Calculated properties

## Fe₁₂PtPd₃ (Im3̄m)
OFR2 results
electronic density of states near the Fermi level (within about 0.4 eV): 1.000 states/eV per atom
spin polarisation in the vicinity of the Fermi level: -61.84 %
largest atomic spin magnetic moment: 2.747 μ_B

## Y₂Pt₄GeSi₃ (P4̄m2), neutral Si vacancy (4-fold site), 30-atom cell
DFT (r2SCAN) results
electronic density of states near the Fermi level (within about 0.4 eV): 0.446 states/eV per atom